Calculated properties

Crystal  Symmetry  Case  experiment  Theory  Remark  Theoretical band gap E_g [eV]
lithium metathioborate (LiBS₂)  P3m1, trigonal  -  -  PBE0@PBE  -  2.4
tetragonal chromium monoboride  I4₁/amd, tetragonal  uniaxially strained by -0.5% along [100]  unstrained CrB (orthorhombic, Bf type, Cmcm): band gap = 0 eV (metallic, no gap)  PBEsol  -  0.0
Ru₄GeSi₃  R3, rhombohedral  (112̄0)-plane biaxial strain: +4.5%, cell clamped out of plane  -  HSEsol  doubtful: the step to a band edge, which was taken from another method's bands, may not hold here  0.5
ScBiO3  Cc  -  -  PBE  -  2.7
nickel monosilicide (NiSi)  Pmmn, orthorhombic  uniaxially strained by +1.5% along [010]  unstrained NiSi (Pnma): band gap = 0 eV (metallic, no gap)  PBEsol  -  0.0
RuCoNa₂O₄  C2/m, monoclinic  +2.4% (100) biaxial strain  -  PBE  -  0.0
Cu2IrGa  Fm-3m  at 10 GPa  -  LDA  -  0.0
Al₄TeSe₂S  P3m1, trigonal  -  -  PBE0  -  2.0
Ni2P  P-62m  -  band gap = 0 eV (metallic, no gap)  RPBE  -  0.0
LiBiTi2O6  R3  +2% biaxial strain in the (0001) plane  -  r2SCAN  -  3.2
CoNi2Si6  Immm  -2% uniaxial strain along [010]  -  r²SCAN+rVV10  -  0.0
VHfS2Se2  -  sheet, +2% uniaxial strain along a shortest lattice vector  -  PBEsol  -  0.0